{"formula": "Sr6Sb2AsS", "sg": "P21/c", "xc": "r2SCAN+rVV10", "closest Sr–S contact distance [angstrom]": 2.94, "closest Sr–As contact distance [angstrom]": 2.98, "closest Sr–Sb contact distance [angstrom]": 3.31}
{"formula": "Zn3Hf", "sg": "P63/mmc", "xc": "r²SCAN", "shortest Zn–Zn bond length [angstrom]": 2.68, "closest Hf–Zn contact distance [angstrom]": 2.78}
{"formula": "Bi2CoHf6", "sg": "P-62m", "xc": "r²SCAN", "closest Hf–Co contact distance [angstrom]": 2.57, "closest Hf–Bi contact distance [angstrom]": 3.02}
{"formula": "Sc4Co3Sb4", "sg": "Pm", "xc": "r²SCAN", "closest Co–Sb contact distance [angstrom]": 2.52, "closest Sc–Co contact distance [angstrom]": 2.70}
{"formula": "IrRh5", "sg": "Cmmm", "xc": "r²SCAN", "closest Rh–Ir contact distance [angstrom]": 2.68, "shortest Rh–Rh bond length [angstrom]": 2.68}
{"formula": "RbCO2F", "sg": "P21/m", "xc": "r²SCAN", "closest C–O contact distance [angstrom]": 1.22, "closest C–F contact distance [angstrom]": 1.48, "closest Rb–O contact distance [angstrom]": 2.88}
{"formula": "InY6As2Te3", "sg": "C2/m", "xc": "r2SCAN+rVV10", "closest Y–As contact distance [angstrom]": 2.87, "closest Y–In contact distance [angstrom]": 2.99, "closest Y–Te contact distance [angstrom]": 3.06}
{"formula": "YbO2H2Cl", "sg": "P21/m", "xc": "r2SCAN+rVV10", "closest O–H contact distance [angstrom]": 0.97, "closest Yb–O contact distance [angstrom]": 2.28, "closest H–Cl contact distance [angstrom]": 2.46}
{"formula": "PbAgBrCl2", "sg": "P21/m", "xc": "r2SCAN+rVV10", "closest Ag–Cl contact distance [angstrom]": 2.54, "closest Ag–Br contact distance [angstrom]": 2.71, "closest Pb–Cl contact distance [angstrom]": 2.82}
{"formula": "WTiB2", "sg": "Amm2", "xc": "r²SCAN", "shortest B–B bond length [angstrom]": 1.84, "closest Ti–B contact distance [angstrom]": 2.32, "closest W–B contact distance [angstrom]": 2.32}
{"formula": "La2Ru3Al", "sg": "P63/mmc", "xc": "r²SCAN", "closest Ru–Al contact distance [angstrom]": 2.70, "shortest La–La bond length [angstrom]": 3.11}
{"formula": "ErLa2Rb3Se6", "sg": "C2/m", "xc": "r2SCAN+rVV10", "closest Er–Se contact distance [angstrom]": 2.88, "closest La–Se contact distance [angstrom]": 3.02, "closest Rb–Se contact distance [angstrom]": 3.40}
{"formula": "eta-InCu2", "xc": "r²SCAN", "closest Cu–In contact distance [angstrom]": 2.54, "shortest Cu–Cu bond length [angstrom]": 2.66}
{"formula": "GeH2I2", "sg": "C2/m", "xc": "r2SCAN+rVV10", "shortest H–H bond length [angstrom]": 0.74, "closest Ge–I contact distance [angstrom]": 3.00}
{"formula": "Ti3N", "sg": "R-3c", "xc": "r²SCAN", "closest Ti–N contact distance [angstrom]": 2.07}
{"formula": "Np2Na3SbTe6", "sg": "C2/m", "xc": "r2SCAN+rVV10", "closest Sb–Te contact distance [angstrom]": 3.08, "closest Np–Te contact distance [angstrom]": 3.15, "closest Na–Te contact distance [angstrom]": 3.21}
{"formula": "Ga2Pt4ZrSc", "sg": "P-6m2", "xc": "r²SCAN", "closest Pt–Ga contact distance [angstrom]": 2.56, "closest Zr–Pt contact distance [angstrom]": 2.83, "closest Sc–Pt contact distance [angstrom]": 2.84}
{"formula": "Al7Zn2Cr2", "sg": "C2/m", "xc": "r²SCAN", "closest Cr–Al contact distance [angstrom]": 2.49, "closest Zn–Al contact distance [angstrom]": 2.55}
{"formula": "Rb4PrHo3Se8", "sg": "R-3m", "xc": "r2SCAN+rVV10", "closest Ho–Se contact distance [angstrom]": 2.87, "closest Pr–Se contact distance [angstrom]": 2.97, "closest Rb–Se contact distance [angstrom]": 3.35}
{"formula": "SrBiMnSbO6", "sg": "Pc", "xc": "r2SCAN+U", "closest Sb–O contact distance [angstrom]": 1.97, "closest Mn–O contact distance [angstrom]": 2.13, "closest Bi–O contact distance [angstrom]": 2.28, "closest Sr–O contact distance [angstrom]": 2.50}
{"formula": "SnPb2S2Cl2", "sg": "C2/m", "xc": "r2SCAN+rVV10", "closest Pb–S contact distance [angstrom]": 2.74, "closest Sn–S contact distance [angstrom]": 2.83, "closest Sn–Cl contact distance [angstrom]": 2.86}
{"formula": "Al3Ti5Hf", "sg": "P63/mcm", "xc": "r²SCAN", "closest Ti–Al contact distance [angstrom]": 2.61, "shortest Hf–Hf bond length [angstrom]": 2.82, "shortest Ti–Ti bond length [angstrom]": 2.82}
{"formula": "TbAg3(CN)6·3H2O", "sg": "P63/mcm", "xc": "r2SCAN+rVV10", "closest O–H contact distance [angstrom]": 0.97, "closest C–N contact distance [angstrom]": 1.16, "closest Ag–C contact distance [angstrom]": 2.04, "closest Tb–O contact distance [angstrom]": 2.36}
{"formula": "CrSc2Tl3Se6", "sg": "C2/m", "xc": "r2SCAN+rVV10", "closest Cr–Se contact distance [angstrom]": 2.58, "closest Sc–Se contact distance [angstrom]": 2.70, "closest Tl–Se contact distance [angstrom]": 3.23}